Calculations on a platinum substitutional on boron in silver tetracyanoborate (AgBC4N4) in P-43m, no. 215 (1/4 substitution) with MS0 yield a calculated largest energy gap near the Fermi level of 3.597 eV and a calculated energy of the lowest unoccupied state relative to the highest occupied state of 0.000 eV.
Calculations on Zn substituting for Ag in La4Pt3Ag in Pmm2 (1 in 4) with BEEF-vdW yield a density of states within about 0.4 eV of the Fermi energy of 0.843 states/eV per atom.
Calculations on the (110) surface of Sc-Rh-Zn compound Sc2RhZn in Fm-3m, no. 225 (slab thickness = 6.9 Å) with HSE06 (remark: doubtful: it includes the strain energy of another functional's geometry) yield a surface formation energy of 1.4 J m⁻².
With PBEsol, we obtain for a bismuth substitutional on germanium (site 1 of 3) in La2Cu4Ge3As in P4mm, no. 99 (1/9 substitution) an energy of substitution of 1.1 eV.
Calculations on a germanium substitutional on phosphorus (8-fold site) in cesium zinc phosphide CsZn4P3 in P4/mmm, no. 123 (1/12 substitution) with r2SCAN+SOC yield an energy of substitution of 1.2 eV.
Calculations on neutral lithium in an interstitial position in ordered Hg0.375Zn0.625S0.125Se0.875 in Pm, no. 6 (32-site supercell) with HSE06 yield a calculated largest energy gap near the Fermi level of 1.099 eV and a calculated energy of the lowest unoccupied state relative to the highest occupied state of 0.000 eV.
With HISS+SOC, we obtain for the (10-10) surface of lanthanum scandium nickel phosphide LaScNiP2 in P6_3mc, no. 186 (slab thickness = 13.8 Å) (remark: doubtful: this k-mesh is coarse for a metal) a work function Φ of 3.3 eV.
With r2SCAN, we obtain for the (100) surface of Sr-Zn-In-Ga compound SrZn2InGa in I4mm, no. 107 (slab thickness = 8.8 Å) an avg. NN distance r_NN of 2.710 Å, a distance between the top and bottom atomic planes of the slab of 7.000 Å and a shortest interatomic contact of 2.439 Å.